First-principles data

formula	space group	functional	result
Ba6Si2O	P2_1/c	r²SCAN	electron effective mass mn* (density of states) 0.75 m_0; effective DOS Nc (T = 300 K) 1.6e+19 per cm³; ΔE to next CB 0.05 eV; effective hole mass 1.9 m_0; mh* (DOS) 1.9 m_0; NV (300 K) 6.5e+19 per cm³
Rb2NaPBr6	Fm-3m	r2SCAN+rVV10	electron effective mass mn* (density of states) 1.1 m_0; effective DOS Nc (T = 300 K) 2.7e+19 per cm³; ΔE to next CB 1.15 eV; effective hole mass 2.0 m_0; mh* (DOS) 7.3 m_0; NV (300 K) 4.9e+20 per cm³
Na3Pu4O12	P-1	r²SCAN	electron effective mass mn* (density of states) 4.0 m_0; effective DOS Nc (T = 300 K) 2e+20 per cm³; E(next same-spin CB) − E(lowest CB) 0.20 eV; energy offset to the CBM of the other spin channel 0.47 eV; effective hole mass 3.7 m_0; mh* (DOS) 3.0 m_0
NdTbCu2O2Se2	P4mm	r²SCAN	electron effective mass mn* (density of states) 0.29 m_0; effective DOS Nc (T = 300 K) 3.9e+18 per cm³; ΔE to next CB 0.51 eV; effective hole mass 0.90 m_0; mh* (DOS) 2.3 m_0; NV (300 K) 9e+19 per cm³
K2AgRhCl6	P-3m1	r2SCAN+rVV10	electron effective mass mn* (density of states) 3.4 m_0; effective DOS Nc (T = 300 K) 1.6e+20 per cm³; ΔE to next CB 0.38 eV; effective hole mass 3.0 m_0; mh* (DOS) 5.7 m_0; NV (300 K) 3.4e+20 per cm³
CaMgGe	Pnma	r²SCAN	electron effective mass mn* (density of states) 1.3 m_0; effective DOS Nc (T = 300 K) 3.6e+19 per cm³; ΔE to next CB 0.00 eV; effective hole mass 0.31 m_0; mh* (DOS) 0.40 m_0; NV (300 K) 6.3e+18 per cm³
Li2AcAlO4	I-42m	r²SCAN	electron effective mass mn* (density of states) 0.46 m_0; effective DOS Nc (T = 300 K) 7.8e+18 per cm³; ΔE to next CB 0.51 eV; effective hole mass 1.2 m_0; mh* (DOS) 4.1 m_0; NV (300 K) 2.1e+20 per cm³
Cs2TeF6	P63mc	r²SCAN	electron effective mass mn* (density of states) 1.4 m_0; effective DOS Nc (T = 300 K) 4.3e+19 per cm³; ΔE to next CB 0.57 eV; effective hole mass 12 m_0; mh* (DOS) 22 m_0; NV (300 K) 2.7e+21 per cm³
BaAu2(SO4)4	C2/m	r²SCAN	electron effective mass mn* (density of states) 18 m_0; effective DOS Nc (T = 300 K) 1.9e+21 per cm³; ΔE to next CB 0.05 eV; effective hole mass 8.7 m_0; mh* (DOS) 12 m_0; NV (300 K) 1.1e+21 per cm³
ferrous hydroxychloride	P2_1/c	r2SCAN+U	electron effective mass mn* (density of states) 0.39 m_0; effective DOS Nc (T = 300 K) 6.2e+18 per cm³; E(next same-spin CB) − E(lowest CB) 0.42 eV; energy offset to the CBM of the other spin channel 0.01 eV; mh* (DOS) 27 m_0; NV (300 K) 3.5e+21 per cm³
Ba4Cr2WMoO12	R-3m	r2SCAN+U	electron effective mass mn* (density of states) 1.9 m_0; effective DOS Nc (T = 300 K) 6.5e+19 per cm³; E(next same-spin CB) − E(lowest CB) 0.73 eV; effective hole mass 2.4 m_0; mh* (DOS) 4.7 m_0; NV (300 K) 2.6e+20 per cm³
C9H5Cl2NO	P2/c	r2SCAN+rVV10	electron effective mass mn* (density of states) 4.6 m_0; effective DOS Nc (T = 300 K) 2.5e+20 per cm³; ΔE to next CB 0.00 eV; effective hole mass 6.5 m_0; mh* (DOS) 6.1 m_0; NV (300 K) 3.8e+20 per cm³